Relaxed structures from a DFT study of the reaction 2 Sb (top layer) → Sb2(g) + a dimer vacancy (desorption of a group V dimer) at the two atoms of one dimer (bare Sb and bare Sb) on clean GaAs(001)-β2(2×4)

They can include metastable forms and reference structures, such as a clean host or a free molecule. Learned potentials proposed many of the starting structures, and made any amorphous part.

A slab (As54Ga44H24Sb2), relaxed in r2SCAN+rVV10 with the first 56 atoms held:
124
Lattice="15.9741 0 0 0 15.9741 0 0 0 22.5" pbc="T T F"
H 0.833 0 6
H 3.16 0 6
H 7.154 0 6
H 8.82 0 6
H 11.147 0 6
H 15.141 0 6
H 3.16 3.994 6
H 4.827 3.994 6
H 7.154 3.994 6
H 11.147 3.994 6
H 12.814 3.994 6
H 15.141 3.994 6
H 0.833 7.987 6
H 3.16 7.987 6
H 7.154 7.987 6
H 8.82 7.987 6
H 11.147 7.987 6
H 15.141 7.987 6
H 3.16 11.981 6
H 4.827 11.981 6
H 7.154 11.981 6
H 11.147 11.981 6
H 12.814 11.981 6
H 15.141 11.981 6
As 1.997 0 6.994
As 5.99 0 6.994
As 9.984 0 6.994
As 13.977 0 6.994
As 1.997 3.994 6.994
As 5.99 3.994 6.994
As 9.984 3.994 6.994
As 13.977 3.994 6.994
As 1.997 7.987 6.994
As 5.99 7.987 6.994
As 9.984 7.987 6.994
As 13.977 7.987 6.994
As 1.997 11.981 6.994
As 5.99 11.981 6.994
As 9.984 11.981 6.994
As 13.977 11.981 6.994
Ga 1.997 1.997 8.406
Ga 5.99 1.997 8.406
Ga 9.984 1.997 8.406
Ga 13.977 1.997 8.406
Ga 1.997 5.99 8.406
Ga 5.99 5.99 8.406
Ga 9.984 5.99 8.406
Ga 13.977 5.99 8.406
Ga 1.997 9.984 8.406
Ga 5.99 9.984 8.406
Ga 9.984 9.984 8.406
Ga 13.977 9.984 8.406
Ga 1.997 13.977 8.406
Ga 5.99 13.977 8.406
Ga 9.984 13.977 8.406
Ga 13.977 13.977 8.406
As 4.013 2.005 9.802
As 11.973 1.958 9.756
As 0.046 2.077 9.757
As 8.004 2.079 9.803
As 8.004 5.919 9.814
As 4.019 5.986 9.814
As 11.97 9.945 9.763
As 4.019 9.988 9.812
As 0.047 10.064 9.756
As 8.005 10.054 9.811
As 8.003 13.894 9.806
As 4.012 13.967 9.805
As 12.045 5.992 9.908
As 15.954 5.951 9.894
As 15.955 13.94 9.896
As 12.049 13.981 9.9
Ga 8.056 0 11.07
Ga 8.054 7.986 11.106
Ga 4.075 0 11.151
Ga 12.332 0.072 11.23
Ga 15.784 0.105 11.159
Ga 4.104 7.987 11.177
Ga 12.312 8.06 11.247
Ga 15.783 8.091 11.155
Ga 12.203 3.881 11.261
Ga 15.918 3.92 11.348
Ga 4.094 3.99 11.277
Ga 8.043 3.998 11.348
Ga 12.208 11.88 11.259
Ga 15.917 11.909 11.347
Ga 4.094 11.982 11.279
Ga 8.045 11.973 11.348
As 1.949 0.012 12.447
As 10.148 0.006 12.418
As 1.952 8.002 12.432
As 6.1 7.983 12.527
As 10.138 7.991 12.469
As 6.085 15.972 12.459
As 10.094 3.965 12.747
As 10.096 11.988 12.746
As 14.078 0.734 12.815
As 14.034 3.274 12.81
As 2.088 3.988 12.756
As 6.046 3.978 12.835
As 14.079 8.72 12.813
As 14.035 11.26 12.809
As 2.086 11.981 12.755
As 6.048 11.986 12.834
Ga 9.464 1.845 13.811
Ga 2.68 1.851 13.818
Ga 2.637 6.143 13.799
Ga 9.554 6.089 13.848
Ga 2.651 9.84 13.818
Ga 2.667 14.13 13.802
Ga 9.474 14.122 13.791
Ga 9.544 9.879 13.865
Ga 6.072 1.786 14.099
Ga 6.035 6.145 14.127
Ga 6.038 9.817 14.131
Ga 6.071 14.178 14.094
As 4.132 1.246 15.61
As 8.021 1.246 15.613
As 4.072 6.73 15.605
As 4.079 9.237 15.623
As 4.125 14.713 15.598
As 8.027 14.706 15.599
Sb 8.054 6.527 15.894
Sb 8.05 9.427 15.908

A slab (As54Ga44H24Sb2), relaxed in r2SCAN+rVV10 with the first 56 atoms held:
124
Lattice="15.9741 0 0 0 15.9741 0 0 0 25" pbc="T T F"
H 0.833 0 6
H 3.16 0 6
H 7.154 0 6
H 8.82 0 6
H 11.147 0 6
H 15.141 0 6
H 3.16 3.994 6
H 4.827 3.994 6
H 7.154 3.994 6
H 11.147 3.994 6
H 12.814 3.994 6
H 15.141 3.994 6
H 0.833 7.987 6
H 3.16 7.987 6
H 7.154 7.987 6
H 8.82 7.987 6
H 11.147 7.987 6
H 15.141 7.987 6
H 3.16 11.981 6
H 4.827 11.981 6
H 7.154 11.981 6
H 11.147 11.981 6
H 12.814 11.981 6
H 15.141 11.981 6
As 1.997 0 6.994
As 5.99 0 6.994
As 9.984 0 6.994
As 13.977 0 6.994
As 1.997 3.994 6.994
As 5.99 3.994 6.994
As 9.984 3.994 6.994
As 13.977 3.994 6.994
As 1.997 7.987 6.994
As 5.99 7.987 6.994
As 9.984 7.987 6.994
As 13.977 7.987 6.994
As 1.997 11.981 6.994
As 5.99 11.981 6.994
As 9.984 11.981 6.994
As 13.977 11.981 6.994
Ga 1.997 1.997 8.406
Ga 5.99 1.997 8.406
Ga 9.984 1.997 8.406
Ga 13.977 1.997 8.406
Ga 1.997 5.99 8.406
Ga 5.99 5.99 8.406
Ga 9.984 5.99 8.406
Ga 13.977 5.99 8.406
Ga 1.997 9.984 8.406
Ga 5.99 9.984 8.406
Ga 9.984 9.984 8.406
Ga 13.977 9.984 8.406
Ga 1.997 13.977 8.406
Ga 5.99 13.977 8.406
Ga 9.984 13.977 8.406
Ga 13.977 13.977 8.406
As 4.013 2.005 9.802
As 11.973 1.958 9.756
As 0.046 2.077 9.757
As 8.004 2.079 9.803
As 8.004 5.919 9.814
As 4.019 5.986 9.814
As 11.97 9.945 9.763
As 4.019 9.988 9.812
As 0.047 10.064 9.756
As 8.005 10.054 9.811
As 8.003 13.894 9.806
As 4.012 13.967 9.805
As 12.045 5.992 9.908
As 15.954 5.951 9.894
As 15.955 13.94 9.896
As 12.049 13.981 9.9
Ga 8.056 0 11.07
Ga 8.054 7.986 11.106
Ga 4.075 0 11.151
Ga 12.332 0.072 11.23
Ga 15.784 0.105 11.159
Ga 4.104 7.987 11.177
Ga 12.312 8.06 11.247
Ga 15.783 8.091 11.155
Ga 12.203 3.881 11.261
Ga 15.918 3.92 11.348
Ga 4.094 3.99 11.277
Ga 8.043 3.998 11.348
Ga 12.208 11.88 11.259
Ga 15.917 11.909 11.347
Ga 4.094 11.982 11.279
Ga 8.045 11.973 11.348
As 1.949 0.012 12.447
As 10.148 0.006 12.418
As 1.952 8.002 12.432
As 6.1 7.983 12.527
As 10.138 7.991 12.469
As 6.085 15.972 12.459
As 10.094 3.965 12.747
As 10.096 11.988 12.746
As 14.078 0.734 12.815
As 14.034 3.274 12.81
As 2.088 3.988 12.756
As 6.046 3.978 12.834
As 14.079 8.72 12.813
As 14.035 11.26 12.809
As 2.086 11.981 12.755
As 6.048 11.986 12.834
Ga 9.464 1.845 13.811
Ga 2.68 1.851 13.818
Ga 2.637 6.143 13.799
Ga 9.554 6.089 13.848
Ga 2.651 9.84 13.818
Ga 2.667 14.13 13.802
Ga 9.474 14.122 13.791
Ga 9.544 9.879 13.865
Ga 6.072 1.786 14.099
Ga 6.035 6.145 14.127
Ga 6.038 9.817 14.131
Ga 6.071 14.178 14.094
As 4.132 1.246 15.61
As 8.021 1.246 15.613
As 4.072 6.73 15.605
As 4.079 9.237 15.623
As 4.125 14.713 15.598
As 8.027 14.706 15.599
Sb 8.054 6.527 15.894
Sb 8.05 9.427 15.908
